Computed values

formula  space group  method  n(Mn 3d) per atom summed over filled states  barycentre of the filled part of the Mn 3d band referenced to the Fermi energy [eV]  n(Fe 3d) per atom summed over filled states  barycentre of the filled part of the Fe 3d band referenced to the Fermi energy [eV]  n(Si 3p) per atom summed over filled states  barycentre of the filled part of the Si 3p band referenced to the Fermi energy [eV]
Mn$_3$FeSi$_4$  R3, no. 146  r2SCAN  6.0  -2.49  7.0  -2.48  2.9  -4.88